Computed values

| Formula | Space group | System | Method | Result |
|---|---|---|---|---|
| NbW₄TiC₆ | No. 187 | - | PET-OMat-S (machine-learned potential) | isotropic shear modulus μ (Hill approximation) 197.7 GPa; E_Hill 493.2 GPa; C11 591.4 GPa; C12 177.7 GPa; C13 151.2 GPa; C33 803.6 GPa |
| PtPbSeTe | Pmn21 | - | SCAN+rVV10 | formation energy from the elements -0.30 eV atom⁻¹ |
| Nb₃Mo₂Ru | No. 123 | - | MS0 | computed bandgap energy 0.00 eV |
| Sc₃HfZr₂Ni₆ | No. 12 | (001) plane strained biaxially by +2%, remaining dimensions unchanged | r2SCAN | softest optical mode frequency at q = 0 (negative if unstable) -35.52 cm⁻¹ |